[DFT-PBEsol] Au diffusion along the coincidence interface of Cu(111) with Ti-terminated TiN(111), matched at 4:3 surface cells, rotated by 30°, TiN strained by -2.4% and -2.4% (remark: the same calculation in r2SCAN missed its lab check; an idealized interface): segregation energy from its most stable site in bulk Cu (negative if bound) = -0.25 eV
[DFT-PBEsol] Co diffusion along the Σ11 (332)[11̄0] symmetric tilt grain boundary in fcc Cu (remark: the same calculation in r2SCAN missed its lab check): segregation energy from its most stable site in bulk Cu (negative if bound) = 0.00 eV
[RPBE] Ru diffusion along the coincidence interface of Cu(111) with bcc Ta(110), commensurate 14:10 supercell, rotated 10.2°, with Ta strained 3.1%/-2.7% (remark: the same calculation in r2SCAN missed its lab check; an idealized interface; may depend on the cell's width): segregation energy from its most stable site in bulk Cu (negative if bound) = -1.15 eV
[RPBE+D4] Ti diffusion along the coincidence interface of Cu(111) with two sheets of graphene, surface cell ratio 12:13, relative rotation 16.1°, residual graphene strain -1.5% / -1.5% (remark: the same calculation in r2SCAN missed its lab check; an idealized interface; its electronic state is unsure; its dispersion energy is unsure): segregation energy from its most stable site in bulk Cu (negative if bound) = -0.20 eV
[DFT (r2SCAN)] O diffusion along the coincidence interface of Cu(111) with Al-terminated wurtzite AlN(0001), domain-matched at 13:9 surface unit cells, 13.9° twist, AlN carrying strains of -2.2% and -2.2% (remark: this method missed its lab check; an idealized interface): segregation energy from its most stable site in bulk Cu (negative if bound) = -2.73 eV
[rev-vdW-DF2] Al diffusion along the coherent interface of Cu(111) with two sheets of h-BN, domain-matched at 1:1 surface unit cells, 0° twist, BN carrying strains of 0.7% and 0.7% (remark: the same calculation in r2SCAN missed its lab check; an idealized interface): segregation energy from its most stable site in bulk Cu (negative if bound) = -0.07 eV
[DFT-PBEsol] Al diffusion along the coincidence interface of Cu(111) with Si-terminated 3C-SiC(111), domain-matched at 13:9 surface unit cells, 13.9° twist, SiC carrying strains of -1.4% and -1.4% (remark: the same calculation in r2SCAN missed its lab check; an idealized interface): segregation energy from its most stable site in bulk Cu (negative if bound) = 0.04 eV